{"formula": "Be6CH4Cl12", "sg": "I-43m", "case": "element: Be", "xc": "BSE on r²SCAN", "BSE depth of the lowest-energy Be K-edge XAS peak below the CBM [eV]": 3.5, "beryllium K-edge XANES linear dichroic signal [Mb]": 0.000}